{"formula": "clean TiN(100) versus NH₂/NH-terminated amorphous Si₃N₄ (4.3 and 4.3 nm⁻², respectively)", "case": "initial uptake of RuO4 after the inhibitor N,N-dimethylaniline (100 Pa; a full layer wherever it stays), precursor pressure at the surface 10 Pa", "xc": "transition-state theory on r2SCAN+rVV10 (no better than guessing on published processes)", "remark": "this method missed its lab check on sticking probabilities; first steps on ideal surfaces, not a film's selectivity; one patch of a glass that a learned potential made; the limits are for a further step that takes 1 s or no time; the slab has a lower form; this approach missed its lab check on selectivity", "lower limit of log10 of the uptake rate on TiN(100) over that on Si3N4 (150 °C)": 7.5, "lower limit of log10 of the uptake rate on TiN(100) over that on Si3N4 (250 °C)": 6.9, "lower limit of log10 of the uptake rate on TiN(100) over that on Si3N4 (350 °C)": 6.4, "upper limit of log10 of the uptake rate on TiN(100) over that on Si3N4 (150 °C)": 10.4, "upper limit of log10 of the uptake rate on TiN(100) over that on Si3N4 (250 °C)": 9.2, "upper limit of log10 of the uptake rate on TiN(100) over that on Si3N4 (350 °C)": 8.4}